Computed values

Crystal	System	Functional	Remark	Result
aminated (001) surface of monoclinic HfO2 with bridging NH2 and OH densities of 3.8 and 3.8 nm⁻², respectively	reaction Ru(tmm)(CO)3 → Ru(tmm)(CO)2* + CO (Ru(tmm)(CO)3 = tricarbonyl(trimethylenemethane)ruthenium), A = 1.06 nm² per cell	rev-vdW-DF2//r²SCAN+rVV10	not checked against measurements; the slab has a lower form	reaction energy (from the separated reactants to the adsorbed products) 0.75 eV; reaction energy (from the separated reactants to the separated products) 1.04 eV; reaction energy (from the separated reactants to the separated products, with the surface annealed) 0.92 eV; desorption energy of the gaseous product 0.29 eV
bare Ru(0001)	reaction Cu(dmap)2 → C10H23CuN2O2* + H* (by C-H scission; Cu(dmap)2 = bis(1-dimethylamino-2-propoxo)copper), 1.57 nm² cell	optB88-vdW//r²SCAN+rVV10	not checked against measurements; other bonds change too	reaction energy (from the separated reactants to the adsorbed products) -4.36 eV
bare TiN(100)	reaction [C2H5S]* + Mo(CO)6 → [C2H5S]Mo(CO)5* + CO at a full inhibitor layer of diethyl sulfide (bound by Et2S → C2H5S* + C2H5*; 2.2 per nm²), less one molecule per cell,, 1.78 nm² cell	rev-vdW-DF2//r²SCAN+rVV10	not checked against measurements	reaction energy (from the separated reactants to the adsorbed products) -0.35 eV; reaction energy (from the separated reactants to the separated products) -0.36 eV
methyl-functionalized amorphous SiO2 (model of SiOCH) with 2.8 Si-CH3/nm² and 1.4 OH/nm²	reaction O-H* + Mn(EtCp)2 → O-Mn(EtCp)* + EtCpH (Mn(EtCp)2 = bis(ethylcyclopentadienyl)manganese), A = 1.45 nm² per cell	optB88-vdW//r²SCAN+rVV10	not checked against measurements; one patch of a glass that a learned potential made; the gas's spin state is unsure; the slab may have a lower form	reaction energy (from the separated reactants to the adsorbed products) -1.65 eV; reaction energy (from the separated reactants to the separated products) -0.62 eV; reaction energy (from the separated reactants to the separated products, with the surface annealed) -0.81 eV
clean (111) surface of copper	reaction Ru(EtCp)(dmpd) → C14H19Ru* + H* (by C-H scission; Ru(EtCp)(dmpd) = (2,4-dimethylpentadienyl)(ethylcyclopentadienyl)ruthenium) at a full inhibitor layer of 3-hexyne (bound by hexyne → C6H9* + ½ H2; 2.7 per nm²), less one molecule per cell,, A = 1.48 nm² per cell	r²SCAN+rVV10	not checked against measurements; the inhibitors move aside, over an unknown barrier	reaction energy (from the separated reactants to the adsorbed products) -0.17 eV
Si(100)-(2×1), with one H on each dimer atom, carrying the product of Si-H* + Ru(cymene)(chd) → Si-Ru(cymene)(chd·H)*	reaction Ru(cymene)(chd·H)* + H2 → RuH(cymene)* + chd·H2, A = 1.18 nm² per cell	HSE06-D3(BJ)//r²SCAN+rVV10	not checked against measurements; the gaseous product is hardly bound there; the precursor's own reaction is doubtful	reaction energy (from the separated reactants to the adsorbed products) -0.38 eV
clean (110) surface of tungsten	reaction MoO2Cl2 → MoO2Cl2* (between the inhibitors) at a full inhibitor layer of ethanol (bound by EtOH → C2H5O* + ½ H2; 6.7 per nm²), less one molecule per cell,, A = 1.48 nm² per cell	rev-vdW-DF2//r²SCAN+rVV10	not checked against measurements; other bonds change too; the inhibitors move aside, over an unknown barrier; the reference layer relaxed to a lower form	reaction energy (from the separated reactants to the adsorbed products) -3.83 eV
Mo native oxide, modeled as a-MoO3 with 4.1 OH/nm²	reaction O-H* + MoO2Cl2 → O-MoO2Cl* + HCl at a full inhibitor layer of ethanol (bound by EtOH + OH* → C2H5O* + H2O; 3.4 per nm²), less one molecule per cell,, A = 1.46 nm² per cell	r²SCAN+rVV10	not checked against measurements; one patch of a glass that a learned potential made	reaction energy (from the separated reactants to the adsorbed products) -0.34 eV